Simulation summary

transition-state theory on ωB97M-V//r²SCAN+rVV10 gives the reaction Hthd → thd* + H* (by O-H scission; Hthd = 2,2,6,6-tetramethyl-3,5-heptanedione (enol)) on amorphous HfO2 with 6.7 OH/nm² (2.39 nm² periodic slab, gas held at 10 Pa) (remark: r2SCAN+rVV10 missed its lab check on sticking probabilities; a lower path may exist; an unconfirmed saddle; one patch of a glass that a learned potential made; other bonds change too; with estimated vibrations) a log10 of the rate constant of the reaction from the adsorbed state in s⁻¹ (250 °C) of 12.6. HSE06 hybrid DFT gives a Ta substitutional on Sc in monoclinic ordered Sc0.125Al0.875N in Cm (ordered phase of the alloy) a zero phonon line (hole capture at charge +1) of 3.66 eV, a relaxation energy (hole capture at charge +1) of 0.84 eV, a mean phonon energy (hole capture at charge +1) of 86 meV, a lower bound on the Huang Rhys factor (hole capture at charge +1) of 9.8, a classical barrier to nonradiative capture (hole capture at charge +1) of 2.35 eV and an emission peak if radiative (hole capture at charge +1) of 2.82 eV. PBE0-D3(BJ)//ωB97X-D3(BJ) gives the gas-phase dissociation HCNH → NH + CH (parent molecule: iminomethyl radical) (remark: not checked against measurements) a bond dissociation energy at 0 K of 7.12 eV. r2SCAN meta-GGA gives a Zn atom (bonded to 3 O; to 4 O without the defect; 2.47 Å from the defect) at an O vacancy (charge +2; the missing O was bonded to 1 In and 3 Zn; nearest metals Zn at 2.0 Å, Zn at 2.2 Å, Zn at 2.5 Å, In at 2.6 Å and Zn at 3.4 Å) in non-crystalline In-Zn oxide of metal composition In:Zn = 1:1 (remark: not checked against measurements; a learned potential made the glass; without the cell's charged background, about 0.2 eV higher per unit of positive charge; with the core hole its sign may differ) an initial-state Zn 1s binding-energy shift (relative to its element's mean in the defect-free film) of 0.98 eV and an initial-state Zn 1s binding-energy shift (relative to the same atom without the defect) of 1.08 eV. LAK predicts that substitutional O_N in a TiN(111)/o-Hf0.5Zr0.5O2/TiN(111) stack (3.5 Å deep in the electrode from interface 1, site with 6 Ti nearest neighbours, areal density 6.3×10¹³ cm⁻²) (remark: one site in one model; the oxide holds a little charge at the Fermi level; only its sign was checked against measurements) has a shift of the electron barrier (positive if the effective work function rises) of 0.00 eV. PBEsol on r²SCAN geometries predicts that the recoil ejection of TiO from the surface of initially adsorbate-free TiN(100) slab with O added at an areal density of 1.4 nm⁻² (center-of-mass impulse on TiO along the outward normal, with its Ti atom 1.66 Å below the highest atom and 5 Ti-N bonds to the substrate, cell area 0.71 nm², T = 0 K) (remark: not checked against measurements) has a frozen-atom removal energy (to take neutral TiO far away with every atom frozen) of 8.21 eV. optB88-vdW//rev-vdW-DF2 predicts that the reaction 1/2 [RhCl3]2(g) + 3/2 SiH4(g) → Rh(s) + 3/2 SiCl2(g) + 3 H2(g) (remark: this method missed its lab check, putting depositions too far uphill) has an electronic reaction energy of -1.87 eV, a reaction free energy with each gas at 1 bar (200 °C) of -3.50 eV, a reaction free energy with each gas at 1 bar (300 °C) of -3.81 eV and a reaction free energy with each gas at 1 bar (400 °C) of -4.11 eV. transition-state theory on rev-vdW-DF2//r²SCAN+rVV10 (no better than guessing on published processes) predicts that the initial uptake of GeH4 with no inhibitor on bare Si0.5Ge0.5(100), with buckled dimers (p(2×2)) versus amorphous SiO2 with 4.1 OH per nm² (precursor supplied at 10 Pa) (remark: this method missed its lab check on sticking probabilities; first steps on ideal surfaces, not a film's selectivity; one patch of a glass that a learned potential made; the limits are for a further step that takes 1 s or no time; the reference surface relaxed to a lower form; the slab has a lower form; this approach missed its lab check on selectivity; uptake on bare SiGe may be too low) has a lower limit of log10 of the uptake rate on bare SiGe over that on SiO2 (400 °C) of 8.7, a lower limit of log10 of the uptake rate on bare SiGe over that on SiO2 (500 °C) of 6.0, a lower limit of log10 of the uptake rate on bare SiGe over that on SiO2 (600 °C) of 4.0, a upper limit of log10 of the uptake rate on bare SiGe over that on SiO2 (400 °C) of 10.1, a upper limit of log10 of the uptake rate on bare SiGe over that on SiO2 (500 °C) of 8.9 and a upper limit of log10 of the uptake rate on bare SiGe over that on SiO2 (600 °C) of 7.9. r²SCAN+rVV10 gives wurtzite AlN with Ga on 83.3% of the cation sites (stress-free, one quasi-random Ga40Al8N48 cell) an effective coordination number of Ga of 4.0, a mean bond length of Ga of 1.943 Å, an effective coordination number of Al of 4.0, a mean bond length of Al of 1.893 Å, an effective coordination number of N of 4.0 and a mean bond length of N of 1.934 Å. r²SCAN-D4/SMD//B3LYP-D4 predicts that the aqueous cleavage of the Si-H bond of Si(SiH3)(CH3)(OH)-H (a cluster model of silicon with carbon) by HF2⁻ (3 extra explicit H2O, [etchant] = 1 M, associative pathway) (remark: this method missed its lab check) has a Gibbs energy of the reactant complex relative to the separated reactants (25 °C) of 15.2 kJ/mol, a Gibbs energy of the first transition state relative to the separated reactants (Si-F forms and 2 H transfers, 25 °C) of 56.9 kJ/mol, a Gibbs energy of the intermediate relative to the separated reactants (adduct, 25 °C) of 42.4 kJ/mol, a Gibbs energy of the second transition state relative to the separated reactants (Si-H breaks and H transfer, 25 °C) of 48.3 kJ/mol and a Gibbs energy of the product complex relative to the separated reactants (25 °C) of -78.9 kJ/mol. r²SCAN + SOC predicts that trigonal LiYCu2P2 in P-3m1 (cell and coordinates from the r²SCAN meta-GGA) has a mean Fermi velocity of 6.28 ×10⁵ m/s. r²SCAN+rVV10 with PBEsol's Born charges and ε∞ predicts that anatase TiO2 with 1 Y for Ti and 1 Cl for O in 16 formula units (lowest arrangement found, stress-free, space group Pm, the ideal anatase cell's axes a ≤ b, single domain at 0 K and fixed strain) (remark: this method missed its lab check; the cell is polar, so this may be a frozen ferroelectric's response) has a mean static permittivity of 50.1, a static permittivity along a of 44.7, a static permittivity along b of 78.2 and a static permittivity along c of 27.4. rev-vdW-DF2 gives CHCHO adsorbed on Ir(211) a net Bader charge on the adsorbate of -0.44 e, a work function change on adsorption (one adsorbate per 1.09 nm²) of -0.47 eV and a highest harmonic wavenumber of the adsorbate of 2995 cm-1. r2SCAN meta-GGA gives C54 TiSi2(001) under a thin melt-quenched Si3N4 layer (layer of 49 atoms per nm², mean of 2 samples, 157 Å² surface cell, with a the shortest axis and c the longest) (remark: not checked against measurements; a learned potential made the layer; the bare face reconstructs in this cell) a fraction of reflected electrons that keep their in-plane wavevector of 0.29 and a fraction of electrons reflected into another band of 0.55. DFT (PBEsol) gives the band of the C-C stretch of CH bonded to two C (mixed with the bend of CH bonded to two C; the highest in wavenumber of 4 such; 2 modes per cell) at the reacting site after the step O-H* + SiPh(OMe)3 → O-SiPh(OMe)2* + MeOH on α-cristobalite SiO2(101) with 4.9 single silanols per nm² (1.6 nm² cell) (remark: such values missed their lab check in r2SCAN+rVV10; the product may have lower forms) a harmonic wavenumber (intensity-weighted mean) of 1597 cm-1. HSE06 on r²SCAN geometries predicts that a Zn atom (bonded to 4 O; 3.66 Å from the defect) at interstitial H (charge +1; as a hydroxyl; nearest metals Ga at 2.3 Å, Zn at 2.4 Å, Zn at 2.5 Å, Ga at 2.6 Å and Zn at 3.2 Å) in InGaZnO4 (amorphous, quench rate = 3 K/ps) (remark: such values missed their lab check; a learned potential made the glass) has a quadrupole coupling C_Q of ⁶⁷Zn of -17.5 MHz.